Within DFT-PBEsol, the band of the symmetric C-H stretch of CH3 bonded to Si (3 modes per cell) at the reacting site after the step SiMe3(NMe2) → SiMe3* + NMe2* on bare α-quartz SiO2(0001) reconstructed with surface Si-O-Si bridges (lateral cell size 1.4 nm²) (remark: such values missed their lab check in r2SCAN+rVV10; the product may have lower forms) is found to have an ω_harm (intensity-weighted mean) of 2953 cm^-1.